SrCeO3 (P3m1), (0001) biaxial strain, ε = -1.5% by PBE+U => E_strain 5.320 meV per atom, average in-plane normal stress (+ tensile, − compressive) -3.700 GPa
vacancy-ordered double perovskite Cs2SnCl6 (Fm-3m), +0.75% biaxial strain in the (001) plane by PBEsol => E_strain 0.162 meV per atom, average in-plane normal stress (+ tensile, − compressive) 0.119 GPa
WGeSi (Cmcm), +0.8% uniaxial strain along [100] by PET-OMAD-S (machine-learned potential) => E_strain 1.098 meV per atom, uniaxial stress (+ tensile, − compressive) 3.087 GPa
tetragonal BaTiO3, (110) biaxial strain, ε = -2% by BLYP (remark: doubtful: it relaxed to a cell whose proportions differ from the given one's by over 8%) => E_strain 7.914 meV per atom, average in-plane normal stress (+ tensile, − compressive) -4.260 GPa
4H-SiC (P63mc), (11-20) biaxial strain, ε = -0.8% by PET-OMAD-S (machine-learned potential) => E_strain 2.224 meV per atom, average in-plane normal stress (+ tensile, − compressive) -4.335 GPa
Cs3KRb2Cl3Br3 (Cmm2), (010) biaxial strain, ε = +1.2% by PET-OMat-S (machine-learned potential) => E_strain 0.768 meV per atom, average in-plane normal stress (+ tensile, − compressive) 0.270 GPa
TaTiSi2 (R-3m), (0001) biaxial strain, ε = -3% by PET-OMat-S (machine-learned potential) => E_strain 8.546 meV per atom, average in-plane normal stress (+ tensile, − compressive) -2.992 GPa
HfSnS4 (P-3m1), +1% axial strain in the [11-20] direction by PBE+D3(BJ) => E_strain 0.859 meV per atom, uniaxial stress (+ tensile, − compressive) 1.231 GPa
ordered Ga0.5Al0.5N (P3m1), (10-10) biaxial strain, ε = +1.5% by RPBE => E_strain 5.594 meV per atom, average in-plane normal stress (+ tensile, − compressive) 5.282 GPa
Sb3As (R-3m), (0001) biaxial strain, ε = +1.5% by LDA => E_strain 4.184 meV per atom, average in-plane normal stress (+ tensile, − compressive) 1.590 GPa
TiNI, freestanding sheet, uniaxial ε = +1% along the shortest lattice translation by PBEsol => E_strain 0.799 meV per atom, 2D uniaxial stress σ (positive in tension) 1.367 N/m
low quartz (SiO2), (0001) biaxial strain, ε = -0.5% by non-SCC DFTB (tight binding) => E_strain 0.146 meV per atom, average in-plane normal stress (+ tensile, − compressive) -0.388 GPa
Ba3SrTa2O9 (P-3m1), -1.6% biaxial strain in the (11-20) plane by PBEsol => E_strain 4.512 meV per atom, average in-plane normal stress (+ tensile, − compressive) -3.010 GPa
Sb2S3, freestanding sheet, -1% in-plane biaxial strain by PET-OMat-S (machine-learned potential) => E_strain 1.374 meV per atom, avg. in-plane σ2D (tension > 0) -0.841 N/m
GeSiN2O (Cc), +1% biaxial strain in the (001) plane by MACE-MPA-0 (machine-learned potential) => E_strain 1.948 meV per atom, average in-plane normal stress (+ tensile, − compressive) 2.344 GPa
WCrO4 (P-421m), (110) biaxial strain, ε = +3% by PET-OMat-S (machine-learned potential) (remark: doubtful: it relaxed to a cell whose proportions differ from the given one's by over 8%) => E_strain 29.97 meV per atom, average in-plane normal stress (+ tensile, − compressive) 13.31 GPa
ilmenite-type MnGeO3 (R-3), -2.4% axial strain in the [0001] direction by PBEsol => E_strain 3.676 meV per atom, uniaxial stress (+ tensile, − compressive) -4.623 GPa
HfSSe (Pm), (001) biaxial strain, ε = -1.5% by MACE-MPA-0+D3(BJ) (machine-learned potential) => E_strain 5.036 meV per atom, average in-plane normal stress (+ tensile, − compressive) -2.449 GPa
zinc-blende AlSb, (001) biaxial strain, ε = +3% by LDA => E_strain 12.23 meV per atom, average in-plane normal stress (+ tensile, − compressive) 2.243 GPa
V2Se8I (I422), -0.75% uniaxial strain along [110] by PET-MAD-S 1.6 (machine-learned potential) => E_strain 0.126 meV per atom, uniaxial stress (+ tensile, − compressive) -0.201 GPa
Sn2HfGeSi2N8 (Pm), (001) biaxial strain, ε = -0.8% by PET-OMAD-S (machine-learned potential) => E_strain 1.190 meV per atom, average in-plane normal stress (+ tensile, − compressive) -1.778 GPa
SnSi5Ge6 (P-4m2), under +3.38% shear between [110] and [001] by GFN1-xTB (tight binding) => E_strain 3.458 meV per atom, shear stress 1.379 GPa
rutile WO2 (P42/mnm), (001) biaxial strain, ε = +1.6% by PET-MAD-S 1.6 (machine-learned potential) => E_strain 11.75 meV per atom, average in-plane normal stress (+ tensile, − compressive) 10.53 GPa
SnSSe (P63mc), +1.6% biaxial strain in the (0001) plane, other dimensions held by PET-OMat-S+D3(BJ) (machine-learned potential) => E_strain 5.423 meV per atom, average in-plane normal stress (+ tensile, − compressive) 2.148 GPa
HfZr3N4 (R-3m), -2.25% uniaxial strain along [0001] by PBEsol (remark: doubtful) => E_strain 6.508 meV per atom
L10 NiFe, +0.5% axial strain in the [100] direction by EAM (force field) => E_strain 0.181 meV per atom, uniaxial stress (+ tensile, − compressive) 1.104 GPa
vacancy-ordered double perovskite K2PtBr6, under +2.4% shear between [110] and [001] by PBE => E_strain 0.381 meV per atom, shear stress 0.155 GPa
A15 Mo3Si (Pm-3n), -3% biaxial strain in the (110) plane by CHGNet 0.3.0 (machine-learned potential) => E_strain 25.60 meV per atom, average in-plane normal stress (+ tensile, − compressive) -9.787 GPa
Li2SrSiO4 (P3121), under +1.12% shear between [11-20] and [1-100] by rigid-ion Morse (force field) => E_strain 0.201 meV per atom, shear stress 0.494 GPa
hexagonal Rb3As, (0001) biaxial strain, ε = -2% by PBE+D4 => E_strain 2.958 meV per atom, average in-plane normal stress (+ tensile, − compressive) -0.578 GPa
MoSTe, freestanding sheet, uniaxial ε = -2% along the shortest lattice translation by PBEsol+D3(BJ) => E_strain 4.900 meV per atom, 2D uniaxial stress σ (positive in tension) -2.603 N/m
CdSnO3 (R32), +1.5% axial strain in the [1-100] direction by PET-MAD-S 1.6+D3(BJ) (machine-learned potential) => E_strain 1.206 meV per atom, uniaxial stress (+ tensile, − compressive) 2.040 GPa